Simulation summary

Formula, Space group, Theory, Inverse screening radius [Å⁻¹]
Sc4TaNb3O16, Pmm2, a fit to the RPA's screening (on r²SCAN's bands), 1.41
MgBeSi2N4, Pmn21, a fit to the RPA's screening (on r²SCAN's bands), 1.44
niobium(V) oxynitride, Pbca, a fit to the RPA's screening (on r²SCAN's bands), 1.47
Ba2Sc2O5, Pbam, a fit to the RPA's screening (on r²SCAN's bands), 1.39
BT4, Pmmn, a fit to the RPA's screening (on r²SCAN's bands), 1.39
ZnPo, F-43m, a fit to the RPA's screening (on r²SCAN's bands), 1.14
CuBe2AlTe4, I-42m, a fit to the RPA's screening (on r²SCAN's bands), 1.20
NaMgBr2Cl, Pnma, a fit to the RPA's screening (on r²SCAN's bands), 1.22
chalcopyrite magnesium silicon nitride, -, a fit to the RPA's screening (on r²SCAN's bands), 1.40
CsCuAl2Te4, Ama2, a fit to the RPA's screening (on r²SCAN's bands), 1.14
MgInAlS4, I-4, a fit to the RPA's screening (on r²SCAN's bands), 1.21
PbHfO4, Cmmm, a fit to the RPA's screening (on r²SCAN's bands), 1.38
LiBe2GaSe4, Pmn21, a fit to the RPA's screening (on r²SCAN's bands), 1.22